{"compound": "substitutional Ag at a lattice site 4.5 Å below the stepped Rh(211) surface", "method": "RPBE on rescaled rev-vdW-DF2 geometries", "remark": "the same calculation in rev-vdW-DF2 missed its lab check on pure metals", "substitution energy E_sub (Ag on the Rh site, elemental solid reference states) [eV]": 1.17}
{"compound": "Rh on Ru's site in amorphous Ru50Ta50", "system": "mean over sites", "method": "RPBE on r²SCAN geometries", "remark": "not checked against measurements; a learned potential made the glass; only 2 sites gave a value", "energy of substitution with Rh and Ru chemical potentials taken from the bulk elements [eV]": -0.41}
{"compound": "Ru in place of one Mo atom 3.1 Å below the Si-terminated tetragonal MoSi2(112) surface", "method": "r²SCAN+rVV10 on rescaled rev-vdW-DF2 geometries", "remark": "the same calculation in rev-vdW-DF2 missed its lab check on pure metals", "substitution energy E_sub (Ru on the Mo site, elemental solid reference states) [eV]": -0.07, "segregation energy relative to the equivalent site 5.0 Å below the surface (negative if this site is favored) [eV]": -0.15}
{"compound": "one Hf atom filling a single Co vacancy 4.1 Å beneath the Al/Co-terminated (110) facet of CoAl", "method": "BEEF-vdW on rescaled rev-vdW-DF2 geometries", "remark": "the same calculation in rev-vdW-DF2 missed its lab check on pure metals", "energy to replace one cobalt atom with hafnium, using solid hafnium and ferromagnetic solid cobalt as reservoirs [eV]": 2.60}
{"compound": "Ga_Al in RuAl(110) (Al/Ru-terminated, site depth 2.1 Å)", "method": "rev-vdW-DF2", "remark": "this method missed its lab check on pure metals", "substitution energy E_sub with GaH3 gas minus 3/2 H2 as the Ga reservoir and solid Al as the Al reservoir [eV]": -0.78, "segregation energy relative to the equivalent site 4.2 Å below the surface (negative if this site is favored) [eV]": 0.01}
{"compound": "amorphous Ru37Ta37N26 with one Ta atom replaced by Au", "system": "site-averaged", "method": "RPBE on r²SCAN geometries", "remark": "not checked against measurements; a learned potential made the glass; only 2 sites gave a value", "energy of substitution with Au and Ta chemical potentials taken from the bulk elements [eV]": 2.58}
{"compound": "Ni in place of one Si atom 3.5 Å below the Ni-terminated δ-Ni2Si(100) surface", "system": "axes b < a < c", "method": "rev-vdW-DF2", "remark": "this method missed its lab check on pure metals; the clean slab may be magnetic", "E_f(Ni_Si) referenced to solid Si and FM bulk Ni [eV]": 1.79}
{"compound": "one Cu atom filling a single Sc vacancy 4.9 Å beneath the Al/Sc-terminated (111) facet of Al3Sc", "method": "BEEF-vdW on rescaled rev-vdW-DF2 geometries", "remark": "the same calculation in rev-vdW-DF2 missed its lab check on pure metals", "substitution energy E_sub (Cu on the Sc site, elemental solid reference states) [eV]": 2.48}